derived from the study of a defect (r2SCAN+rVV10, against HSE06's band edges) gives a calcium atom occupying a potassium lattice site in Au4KCs4Br in #123 a formation energy of the donor in its ionized state for EF at the bottom of the conduction band of 0.38 eV. r²SCAN predicts that Tl4Cu3CdF12 in Im-3 has a B0 of 66 GPa.